MgRuIrGe (F-43m), (110) surface, 6.4 Å film / SevenNet-l3i5 (machine-learned potential) / γ_surf: 1.5 J/m2
Ir2NiO6 (P42/mnm), (001) surface, 18.5 Å film / SevenNet-l3i5 (machine-learned potential) / γ_surf: 1.6 J/m2
(311)-oriented L1₂-ordered AgPt₃ surface, 7.1 Å film / HSEsol (remark: doubtful: it includes the strain energy of another functional's geometry) / γ_surf: 2.0 J/m2
(010)-oriented aluminum telluride surface (Cc), 19.0 Å film / rev-vdW-DF2 (remark: doubtful: it includes the strain energy of another functional's geometry) / γ_surf: 0.4 J/m2
(110)-oriented ordered HgSe₀.₅Te₀.₅ surface (Pmn2₁), 12.0 Å film / PBEsol+D3 (remark: doubtful: it includes the strain energy of another functional's geometry) / γ_surf: 0.5 J/m2
SrAuSbTe3 (P21/m), (010) surface, 11.0 Å film / DFT-HSE06 / γ_surf: 0.3 J/m2
(110)-oriented Au₂GaY₃ surface (P4/mmm), 7.5 Å film / DFT-r2SCAN / γ_surf: 1.1 J/m2
(101)-oriented Ba₅O₄ surface (I4/m), 9.3 Å film / DFT-HSE06 (remark: doubtful: it includes the strain energy of another functional's geometry) / γ_surf: 0.2 J/m2